Simulation summary

compound & space group & functional & remark & enthalpy of formation [eV atom⁻¹] \\
\hline
Mg4CuZn & I422 & PET-OMat-S (machine-learned potential) & - & -0.10 \\
GaIn$_3$P$_3$Sb & Cm & GGA-PBEsol & - & -0.12 \\
SrGa$_4$Se$_7$ & C2/c & GGA-PBEsol & - & -0.77 \\
HfAu4Ga & Cmmm & GGA-PBEsol & - & -0.40 \\
LiAgPb$_2$Cl$_6$ & R3 & GGA-PBEsol & - & -1.16 \\
MgHgSe$_2$ & P3m1 & GGA-PBEsol & - & -0.70 \\
BaAuGa$_3$ & I4mm & r2SCAN+SOC & - & -0.59 \\
HfZrRh$_2$P$_2$ & R3m & LAK & - & -1.06 \\
PbSn$_4$S$_5$ & R$\bar{3}$m & MACE-MPA-0 (machine-learned potential) & - & -0.43 \\
Zn$_3$HgSe$_4$ & Amm2 & r²SCAN & - & -0.63 \\
CsRbCaClI$_3$ & Imm2 & MACE-MPA-0 (machine-learned potential) & - & -1.87 \\
Pb$_7$Ge$_9$ & P3m1 & HSE & - & 0.29 \\
AsP$_3$Te$_6$ & Cm & LDA & doubtful: it includes the strain energy of another functional's geometry & 0.09 \\
Ag$_2$AlGaS$_2$Te$_2$ & P1 & optB86b-vdW & - & -0.47 \\
Cu$_2$GaAlO$_4$ & I$\bar{4}$ & RPA@r2SCAN & - & -1.79 \\
AlGa3AsSb3 & Pmm2 & GGA-PBEsol & - & -0.16 \\